Calculated properties

Q: What does hybrid DFT (HSE06) give for the complex formed by a substitutional gallium impurity at the aluminum site and a substitutional zinc impurity at the aluminum site (Ga_Al–Zn_Al) in α-aluminium oxide (R-3c) (charge +1, spin 1, about C1 symmetry, nucleus: Zn with 6 O at 1.92 to 2.23 Å, part of the defect, 2.23 Å from the atom with the most spin) (remark: HSE06, which gave the structure, may spread the hole too far; the isotropic part lacks core polarization)?
A: The isotropic part of the zinc-67 hyperfine coupling is -57.5 MHz and the axial hyperfine parameter b(⁶⁷Zn) (where A∥ = a + 2b) is -5.17 MHz.

Q: What does hybrid DFT (HSE06) give for a substitutional rhenium impurity at the zinc site (Re_Zn) in wurtzite zinc(II) oxide (charge +2, spin 3/2, about Cs symmetry, nucleus: Zn with 4 O at 1.96 to 2.07 Å, 3.47 Å from the atom with the most spin, mean of 2 alike) (remark: the isotropic part lacks core polarization)?
A: The isotropic part of the zinc-67 hyperfine coupling is 3.50 MHz and the axial hyperfine parameter b(⁶⁷Zn) (where A∥ = a + 2b) is 0.26 MHz.